Computed values

Calculations on NbNiGe [F4̄3m] with DFT-HSE06 yield a DOS within ~0.2 eV of EF of 0.607 states/eV per atom and a ⟨vF⟩ of 4.296 10⁵ m/s.
With HSE12, we obtain for ordered Cd₀.₆Hg₀.₄Se [I4̄m2] (uniaxially strained by -2% along [100]) an average volume per atom of 29 Å^3/atom.
With vdW-DF3-opt1, we obtain for RbCdP [P6₃/mmc] (remark: without LO-TO splitting) an ω_max(Γ) of 269 cm^-1.
With DFT-r2SCAN, we obtain for Cu₂SiS₃ [Cmc2₁] (uniaxially strained by +2% along [100]) a calculated band gap of 1.6 eV. As measured, unstrained Cu2SiS3 (phase not stated) has a band gap of 2.56 eV.
With HSEsol, we obtain for Mo₂NiGa [F4̄3m] (fixed Fe₂NiGa cell) a net magnetic moment μ of 0.3 Bohr magnetons per atom.
With MACE-MPA-0 (machine-learned potential), we obtain for ScBiO₃ [C2/m] a formation energy per atom of -2.5 eV atom⁻¹.
With OFR2, we obtain for RuRh₃Al₄ [P4/mmm] (fixed RuCo₃Al₄ cell) a DOS within ~0.2 eV of EF of 0.186 states/eV per atom.
Calculations on MgK₂ZnF₆ [Fm3̄m] with PBEsol+D3(BJ) yield a calculated band gap of 5.6 eV.